Relaxed structures from a DFT study of N on As's site at the As core of the 90° Shockley partial in BAs (F-43m)

They can include metastable forms and reference structures, such as a clean host or a free molecule. Learned potentials proposed many of the starting structures, and made any amorphous part.

The defect in the dipole's cell (As287B288N), relaxed in r2SCAN:
576
Lattice="16.5858 -16.6472 0.0114 18.557 16.6472 -0.0169 0 0 13.5337" pbc="T T T"
As 17.329 -14.204 0.021
B 19.242 -13.494 0.022
As 13.287 -11.442 0.015
As 19.155 -11.422 0.015
B 15.241 -10.737 0.017
B 21.072 -10.7 0.01
As 9.282 -8.681 0.016
As 15.207 -8.654 0.013
As 21.043 -8.647 0.008
B 17.166 -7.964 0.012
As 17.186 -5.887 0.012
As 22.99 -5.914 0.001
B 24.938 -5.259 0.023
B 7.256 -5.17 0.009
B 13.267 -5.173 0.008
B 19.152 -5.202 0.006
As 7.189 -3.077 0.002
As 13.347 -3.085 0.01
B 3.209 -2.429 0.022
B 15.364 -2.414 0.01
As 15.578 -0.339 0.023
B 0.983 0.355 0.031
B 17.564 0.35 0.004
As 17.794 2.422 0.009
As 29.995 2.372 0.012
As 6.492 2.493 0.005
As 12.063 2.56 0.023
B 25.825 2.997 0.026
B 19.785 3.113 0.006
B 31.936 3.126 0.007
B 14.001 3.18 0.009
As 25.85 5.122 0.012
As 14.075 5.23 0.009
As 19.889 5.189 0.006
B 27.839 5.841 0.003
B 16.019 5.903 0.006
B 21.873 5.868 0.008
As 16.05 7.964 0.005
As 21.905 7.956 0.006
B 12.187 8.642 0.013
B 17.991 8.658 0.002
B 23.874 8.651 0.01
As 12.178 10.677 0.032
As 17.972 10.73 0
As 23.858 10.75 0.003
B 14.095 11.375 -0.008
B 19.91 11.43 0
As 19.83 13.508 -0.001
B 26.903 -2.599 0.11
As 2.986 -0.337 0.063
B 6.742 0.397 0.077
B 11.606 0.575 0.297
As 27.208 -0.605 0.408
B 9.952 0.569 0.991
As 29.484 -0.56 1.542
As 9.327 2.546 1.524
B 10.282 -5.123 1.649
As 10.307 -3.004 1.59
B 7.363 5.971 1.642
As 14.407 -14.215 1.708
B 16.334 -13.501 1.712
As 16.239 -11.428 1.707
As 22.041 -11.395 1.692
B 12.258 -10.783 1.706
B 18.175 -10.73 1.706
As 12.239 -8.67 1.699
As 18.14 -8.658 1.703
As 23.932 -8.646 1.678
B 8.291 -7.965 1.708
B 14.215 -7.967 1.706
B 20.082 -7.961 1.701
B 25.873 -7.997 1.696
As 25.872 -5.973 1.707
As 14.235 -5.872 1.706
As 20.101 -5.898 1.7
As 8.291 -5.838 1.696
B 16.22 -5.193 1.704
B 22.051 -5.22 1.695
As 22.125 -3.156 1.692
As 4.238 -3.104 1.717
As 16.313 -3.113 1.703
B 29.691 -2.585 1.694
B 24.068 -2.499 1.681
B 6.196 -2.364 1.729
B 18.313 -2.429 1.691
B 12.393 -2.349 1.684
As 18.492 -0.356 1.689
As 24.241 -0.423 1.675
B 20.495 0.332 1.663
B 33.223 0.345 1.68
B 14.7 0.367 1.727
As 14.9 2.442 1.704
As 20.748 2.401 1.687
As 3.641 2.456 1.706
B 28.872 2.979 1.701
B 16.864 3.125 1.702
B 22.787 3.052 1.685
B 5.518 3.197 1.687
B 11.175 3.317 1.681
As 28.829 5.117 1.694
As 16.964 5.197 1.699
As 22.862 5.151 1.692
As 11.199 5.323 1.687
B 24.861 5.824 1.714
B 13.14 5.939 1.697
B 18.927 5.887 1.698
As 24.878 7.949 1.701
As 13.155 7.974 1.704
As 18.963 7.964 1.696
B 15.085 8.659 1.696
B 20.923 8.657 1.697
As 15.067 10.714 1.695
As 20.907 10.743 1.695
B 16.987 11.418 1.69
B 22.861 11.455 1.695
As 16.901 13.485 1.679
B 18.815 14.199 1.685
As 18.61 16.29 1.694
B 27.803 -5.324 1.757
As 27.792 -3.3 1.799
As 12.732 -0.277 1.769
B 3.961 0.376 1.768
As 26.739 2.304 1.772
As 6.031 -0.264 1.867
B 26.194 0.274 1.934
As 9.847 -0.233 3.028
B 8.349 3.282 3.248
B 9.406 -2.296 3.29
As 32.273 -0.385 3.342
B 23.31 0.289 3.345
B 30.232 0.308 3.315
As 8.33 5.303 3.313
As 17.332 -14.204 3.403
B 19.242 -13.491 3.406
As 13.283 -11.449 3.396
As 19.153 -11.425 3.398
B 15.238 -10.743 3.397
B 21.073 -10.719 3.391
As 9.281 -8.683 3.397
As 15.206 -8.66 3.395
As 21.04 -8.664 3.39
B 11.252 -7.952 3.386
B 17.165 -7.968 3.394
B 22.97 -7.98 3.378
As 17.187 -5.892 3.394
As 22.975 -5.942 3.388
As 11.26 -5.832 3.369
B 24.916 -5.319 3.393
B 13.258 -5.157 3.398
B 19.15 -5.203 3.392
B 7.308 -5.111 3.397
As 24.932 -3.306 3.399
As 30.633 -3.21 3.407
As 13.321 -3.061 3.407
As 19.238 -3.132 3.39
As 7.295 -2.972 3.392
B 3.188 -2.434 3.4
B 15.361 -2.406 3.404
B 21.201 -2.449 3.387
As 21.358 -0.376 3.372
As 2.967 -0.341 3.414
As 15.563 -0.333 3.44
B 17.576 0.348 3.409
B 0.989 0.356 3.389
B 11.79 0.403 3.442
As 23.72 2.348 3.414
As 17.802 2.421 3.393
As 29.966 2.382 3.375
As 12.023 2.493 3.372
As 6.469 2.56 3.393
B 13.975 3.146 3.391
B 19.797 3.107 3.386
B 31.926 3.117 3.376
As 25.845 5.121 3.432
As 14.06 5.211 3.389
As 19.896 5.187 3.387
B 27.84 5.836 3.395
B 16.009 5.892 3.389
B 21.883 5.861 3.387
B 10.248 5.976 3.377
As 10.249 7.997 3.389
As 16.042 7.957 3.387
As 21.916 7.961 3.385
B 12.193 8.638 3.402
B 17.985 8.654 3.387
B 23.89 8.667 3.389
As 12.187 10.668 3.422
As 17.967 10.726 3.384
As 23.885 10.782 3.383
B 14.098 11.383 3.396
B 19.903 11.425 3.383
As 19.816 13.501 3.379
B 15.929 14.179 3.375
B 26.824 -2.599 3.506
B 25.816 3 3.475
B 6.923 0.564 3.693
As 26.515 -0.599 3.809
B 8.569 0.56 4.402
As 24.232 -0.58 4.936
As 9.187 2.528 4.927
As 10.294 -3.003 5.039
B 33.216 0.345 5.047
B 7.37 5.959 5.031
As 14.393 -14.218 5.088
B 16.327 -13.507 5.094
As 16.234 -11.432 5.091
As 22.038 -11.387 5.091
B 12.283 -10.749 5.088
B 18.172 -10.734 5.09
As 12.254 -8.653 5.079
As 18.136 -8.664 5.088
As 23.936 -8.649 5.067
B 8.289 -7.969 5.09
B 14.225 -7.958 5.085
B 20.077 -7.971 5.083
B 25.871 -7.981 5.09
As 25.873 -5.954 5.098
As 14.243 -5.87 5.084
As 20.092 -5.911 5.085
As 8.29 -5.845 5.085
B 27.807 -5.307 5.123
B 16.227 -5.192 5.086
B 22.036 -5.243 5.081
B 10.276 -5.124 5.066
As 22.093 -3.196 5.086
As 4.218 -3.122 5.083
As 16.323 -3.116 5.092
B 24.026 -2.585 5.11
B 29.651 -2.508 5.088
B 6.154 -2.368 5.081
B 18.321 -2.427 5.092
B 12.344 -2.344 5.119
As 18.505 -0.354 5.095
As 29.476 -0.414 5.055
B 20.487 0.337 5.078
B 3.842 0.372 5.119
B 14.583 0.373 5.144
As 14.885 2.441 5.09
As 20.737 2.407 5.087
As 3.637 2.462 5.088
B 16.86 3.12 5.082
B 22.759 3.07 5.093
B 28.954 3.085 5.095
B 5.521 3.216 5.09
B 11.125 3.188 5.062
As 16.962 5.195 5.08
As 22.853 5.163 5.089
As 28.88 5.173 5.082
As 11.17 5.251 5.069
B 24.847 5.848 5.101
B 13.118 5.904 5.083
B 18.927 5.883 5.078
As 13.142 7.952 5.09
As 18.962 7.96 5.077
As 24.872 7.959 5.086
B 15.08 8.64 5.081
B 20.922 8.65 5.077
As 15.068 10.696 5.08
As 20.902 10.735 5.073
B 16.986 11.416 5.076
B 22.854 11.441 5.074
As 16.906 13.488 5.075
B 18.824 14.199 5.075
As 18.625 16.292 5.06
As 27.79 -3.278 5.159
As 5.796 -0.285 5.172
As 12.5 -0.254 5.24
As 26.988 2.343 5.164
B 27.527 0.303 5.324
As 8.675 -0.264 6.405
B 9.136 -2.326 6.664
As 21.447 -0.389 6.739
As 32.349 -0.376 6.75
B 23.503 0.249 6.728
B 30.409 0.303 6.717
B 8.346 3.264 6.662
As 8.321 5.293 6.72
As 17.329 -14.203 6.789
B 19.242 -13.493 6.789
As 13.289 -11.441 6.783
As 19.156 -11.422 6.783
B 15.242 -10.736 6.784
B 21.073 -10.7 6.778
As 9.282 -8.68 6.783
As 15.207 -8.653 6.781
As 21.044 -8.646 6.777
B 11.257 -7.963 6.768
B 17.167 -7.963 6.781
B 22.98 -7.958 6.762
As 11.273 -5.854 6.75
As 17.186 -5.887 6.78
As 22.992 -5.912 6.776
B 24.94 -5.259 6.787
B 7.256 -5.17 6.776
B 13.267 -5.173 6.774
B 19.153 -5.202 6.78
As 30.606 -3.223 6.779
As 7.189 -3.077 6.768
As 13.347 -3.085 6.775
As 19.26 -3.13 6.795
B 21.257 -2.453 6.798
B 3.209 -2.429 6.79
B 15.364 -2.414 6.776
As 2.986 -0.337 6.831
As 15.578 -0.339 6.79
B 0.983 0.355 6.798
B 6.742 0.397 6.844
B 17.564 0.35 6.772
As 23.766 2.337 6.765
As 17.794 2.422 6.776
As 29.998 2.376 6.783
As 6.492 2.493 6.773
As 12.062 2.56 6.791
B 25.829 3.001 6.806
B 19.785 3.113 6.773
B 31.939 3.128 6.776
B 14.001 3.18 6.776
As 25.85 5.125 6.784
As 14.075 5.23 6.776
As 19.889 5.189 6.773
B 27.84 5.843 6.771
B 16.019 5.903 6.772
B 21.873 5.868 6.775
B 10.242 5.971 6.763
As 10.24 8.011 6.778
As 16.05 7.964 6.773
As 21.905 7.956 6.772
B 12.187 8.643 6.784
B 17.991 8.658 6.769
B 23.874 8.651 6.776
As 12.178 10.677 6.8
As 17.972 10.73 6.768
As 23.858 10.75 6.769
B 14.096 11.376 6.766
B 19.91 11.43 6.767
As 19.831 13.508 6.768
B 15.916 14.179 6.769
As 24.975 -3.223 6.876
B 26.905 -2.59 6.873
B 11.606 0.575 7.064
As 27.21 -0.594 7.175
B 9.952 0.568 7.758
As 29.477 -0.552 8.312
As 9.327 2.545 8.292
B 10.282 -5.123 8.415
As 10.306 -3.004 8.356
B 12.391 -2.35 8.449
B 20.488 0.337 8.436
B 7.365 5.981 8.413
As 14.41 -14.213 8.477
B 16.336 -13.498 8.48
As 16.24 -11.426 8.475
As 22.044 -11.388 8.461
B 12.258 -10.782 8.473
B 18.177 -10.727 8.473
As 12.238 -8.67 8.466
As 18.143 -8.657 8.471
As 23.934 -8.632 8.451
B 8.291 -7.964 8.475
B 14.214 -7.967 8.473
B 20.084 -7.957 8.469
B 25.856 -7.948 8.493
As 14.233 -5.872 8.473
As 20.1 -5.898 8.47
As 25.851 -5.891 8.511
As 8.291 -5.838 8.463
B 27.8 -5.318 8.515
B 16.217 -5.193 8.472
B 22.044 -5.22 8.472
As 22.177 -3.172 8.523
As 4.24 -3.103 8.483
As 16.302 -3.113 8.474
B 29.643 -2.578 8.493
B 6.197 -2.364 8.495
B 18.294 -2.428 8.469
As 24.27 -0.479 8.499
As 18.486 -0.355 8.458
As 12.731 -0.279 8.534
B 33.226 0.348 8.451
B 3.963 0.378 8.535
B 14.698 0.367 8.492
As 26.746 2.303 8.547
As 14.9 2.442 8.47
As 20.745 2.406 8.458
As 3.643 2.459 8.473
B 28.874 2.982 8.472
B 16.863 3.126 8.468
B 22.783 3.066 8.461
B 5.519 3.201 8.455
B 11.176 3.314 8.452
As 28.829 5.119 8.461
As 16.964 5.197 8.465
As 22.86 5.159 8.463
As 11.201 5.319 8.462
B 24.86 5.828 8.483
B 13.14 5.939 8.466
B 18.926 5.889 8.464
As 13.156 7.975 8.473
As 18.964 7.965 8.462
As 24.878 7.951 8.469
B 15.086 8.658 8.465
B 20.923 8.659 8.462
As 15.067 10.712 8.465
As 20.908 10.744 8.461
B 16.988 11.419 8.46
B 22.862 11.455 8.462
As 16.908 13.486 8.454
B 18.821 14.2 8.457
As 18.613 16.292 8.464
As 27.714 -3.303 8.595
As 6.032 -0.264 8.634
B 26.202 0.271 8.714
B 24.207 -2.64 8.765
As 9.847 -0.234 9.794
B 8.35 3.284 10.015
B 23.005 -7.929 10.145
As 11.259 -5.833 10.136
B 9.407 -2.296 10.057
As 21.354 -0.378 10.136
As 32.27 -0.382 10.109
B 23.306 0.299 10.106
B 30.227 0.313 10.08
As 29.968 2.385 10.143
As 12.025 2.488 10.139
B 31.928 3.118 10.144
As 8.33 5.306 10.08
B 10.246 5.983 10.144
As 19.822 13.502 10.146
B 15.921 14.181 10.142
As 17.337 -14.198 10.17
B 19.248 -13.483 10.173
As 13.283 -11.448 10.163
As 19.161 -11.412 10.165
B 15.238 -10.742 10.164
B 21.085 -10.699 10.158
As 9.28 -8.683 10.165
As 15.205 -8.66 10.162
As 21.059 -8.632 10.158
B 11.251 -7.953 10.153
B 17.164 -7.968 10.161
As 17.183 -5.893 10.161
As 23.016 -5.862 10.157
B 13.255 -5.158 10.165
B 19.144 -5.204 10.159
B 7.308 -5.11 10.164
B 24.916 -4.957 10.17
N 24.938 -3.277 10.185
As 30.619 -3.209 10.172
As 13.314 -3.061 10.174
As 19.227 -3.133 10.157
As 7.296 -2.972 10.159
B 21.186 -2.456 10.155
B 3.192 -2.433 10.167
B 15.348 -2.406 10.171
As 2.969 -0.339 10.181
As 15.558 -0.333 10.207
B 0.993 0.36 10.157
B 11.791 0.4 10.209
B 17.569 0.352 10.176
As 17.799 2.424 10.159
As 23.716 2.354 10.179
As 6.47 2.562 10.16
B 25.813 3 10.241
B 13.976 3.144 10.158
B 19.791 3.112 10.152
As 25.843 5.122 10.199
As 14.062 5.21 10.156
As 19.894 5.191 10.153
B 27.839 5.836 10.162
B 16.011 5.891 10.155
B 21.88 5.872 10.153
As 10.245 8.011 10.156
As 16.045 7.955 10.154
As 21.914 7.966 10.152
B 12.191 8.644 10.168
B 17.987 8.653 10.154
B 23.89 8.67 10.156
As 12.181 10.674 10.187
As 17.968 10.726 10.151
As 23.885 10.784 10.15
B 14.093 11.384 10.162
B 19.905 11.426 10.15
B 26.481 -2.735 10.268
B 6.924 0.565 10.46
As 26.466 -0.65 10.569
B 8.569 0.56 11.168
B 24.161 -2.707 11.554
As 24.235 -0.629 11.641
As 9.188 2.527 11.693
As 12.252 -8.656 11.845
As 23.939 -8.636 11.829
B 20.078 -7.968 11.849
B 25.856 -7.936 11.828
As 20.089 -5.912 11.849
As 25.854 -5.88 11.836
B 22.027 -5.245 11.84
B 10.276 -5.124 11.833
As 22.148 -3.213 11.792
As 10.293 -3.004 11.807
B 29.596 -2.506 11.816
B 6.156 -2.368 11.849
B 18.302 -2.427 11.848
As 29.461 -0.417 11.811
B 20.479 0.342 11.836
B 33.216 0.346 11.811
As 20.733 2.412 11.849
B 16.859 3.121 11.85
B 22.752 3.087 11.848
B 11.126 3.185 11.825
As 11.172 5.246 11.828
As 16.962 5.195 11.848
As 28.875 5.167 11.849
B 13.119 5.904 11.847
B 18.927 5.884 11.846
B 7.372 5.967 11.795
As 18.963 7.961 11.845
B 15.081 8.639 11.845
B 20.922 8.652 11.845
As 15.067 10.694 11.843
As 20.903 10.736 11.841
B 16.986 11.416 11.841
B 22.854 11.442 11.841
As 16.91 13.489 11.834
B 18.827 14.2 11.837
As 18.626 16.293 11.825
As 14.394 -14.217 11.854
B 16.328 -13.505 11.86
As 16.235 -11.431 11.858
As 22.041 -11.38 11.857
B 12.28 -10.753 11.854
B 18.173 -10.733 11.857
As 18.137 -8.663 11.853
B 8.289 -7.968 11.857
B 14.222 -7.96 11.852
As 14.24 -5.872 11.851
As 8.29 -5.844 11.852
B 27.804 -5.307 11.896
B 16.222 -5.193 11.852
As 27.712 -3.288 11.891
As 4.22 -3.122 11.851
As 16.312 -3.117 11.854
B 12.342 -2.345 11.887
As 18.499 -0.353 11.858
As 5.797 -0.284 11.939
B 3.844 0.374 11.886
B 14.582 0.373 11.912
As 26.982 2.322 11.919
As 14.885 2.441 11.858
As 3.639 2.465 11.854
B 28.948 3.076 11.859
B 5.523 3.22 11.856
As 22.849 5.173 11.851
B 24.846 5.851 11.866
As 13.143 7.953 11.854
As 24.872 7.961 11.852
As 12.5 -0.255 12.008
B 27.508 0.266 12.079
As 8.676 -0.263 13.172
B 9.136 -2.326 13.431
B 23.49 0.257 13.445
B 8.346 3.264 13.426
B 11.257 -7.964 13.535
B 22.979 -7.959 13.527
As 11.273 -5.854 13.518
As 24.971 -3.22 13.491
As 30.6 -3.226 13.509
As 19.261 -3.131 13.525
B 21.258 -2.454 13.505
As 21.443 -0.388 13.487
As 32.345 -0.377 13.509
B 30.401 0.299 13.475
As 23.762 2.342 13.495
As 8.321 5.292 13.481
B 10.242 5.969 13.509
As 10.241 8.009 13.513
B 15.911 14.178 13.513
